Simulation summary

* Mg₃Y₂Cu (P6₃/mmc): SevenNet-0 (machine-learned potential) C44 16.10 GPa, Poisson's ratio (Hill) 0.361, polycrystalline longitudinal sound velocity 4.178 km s⁻¹, transverse acoustic velocity vT in polycrystalline form 1.948 km s⁻¹, θD^el 228.4 K
* Y₃RhPd₂Sn₃ (P6̄2m): PET-OMat-S (machine-learned potential) C44 57.75 GPa, Poisson's ratio (Hill) 0.332, polycrystalline longitudinal sound velocity 4.245 km s⁻¹, transverse acoustic velocity vT in polycrystalline form 2.129 km s⁻¹, θD^el 255.0 K
* MnFe₇ (I4/mmm): MACE-MPA-0 (machine-learned potential) C44 122.4 GPa, Poisson's ratio (Hill) 0.265, polycrystalline longitudinal sound velocity 5.815 km s⁻¹, transverse acoustic velocity vT in polycrystalline form 3.290 km s⁻¹, θD^el 480.3 K
* Fe₁₃CoIr₂ (P4/mmm): PET-OMat-S (machine-learned potential) C44 112.0 GPa, highest Gamma-point phonon wavenumber of the calculated cell 302.0 1/cm, Fe₁₃Ir₃–Fe₁₃Co₃ mixing energy (P4/mmm endmembers as reference) -2.124 meV/atom, Poisson's ratio (Hill) 0.263, polycrystalline longitudinal sound velocity 5.180 km s⁻¹, transverse acoustic velocity vT in polycrystalline form 2.939 km s⁻¹